First-principles data

initially bare TiN(100), after 2.8 exchanges per nm² of N for 3 Cl, one impact of a neutral 25 eV Ar atom, incident along the normal, aimed at a point 0.1 Å from the highest Ti atom, on a line that passes 0.10 Å from Ti at the top and 0.09 Å from N 1.9 Å below the top, slab at 0 K, at the moment of the greatest force on the projectile by RPBE on r2SCAN geometries (remark: not checked against measurements; one trajectory, not a mean) -> PE vs. resting slab + distant projectile 16.54 eV
clean m-HfO₂(1̄11), one impact of a neutral 25 eV Kr atom, normal incidence, impact line 0.80 Å from an O atom 1.2 Å below the top and 1.59 Å from a Hf atom 1.2 Å below the top, slab at 0 K, at peak force on the projectile by PBEsol on r2SCAN geometries (remark: not checked against measurements; one trajectory, not a mean) -> PE vs. resting slab + distant projectile 11.43 eV
restructured form of amorphous Al₂O₃ with F, one impact of a neutral 25 eV H atom, θ_i = 0°, b = 1.32 Å from F at +0.7 Å and 1.45 Å from Al at −0.5 Å relative to the top, T_slab = 0 K, at max force on the projectile by r²SCAN (remark: not checked against measurements; one trajectory, not a mean; a learned potential made the glass) -> PE vs. resting slab + distant projectile 12.66 eV
a-SiO₂ bearing 4.1 Si–CH₃ groups per nm², one impact of a neutral 25 eV Ar atom, incident along the normal, on a line that passes 0.98 Å from H 1.2 Å above the top and 1.54 Å from H 1.4 Å above the top, slab at 0 K, at the moment of the greatest force on the projectile by r2SCAN+rVV10 on r2SCAN geometries (remark: not checked against measurements; one trajectory, not a mean; a learned potential made the glass) -> PE vs. resting slab + distant projectile 10.51 eV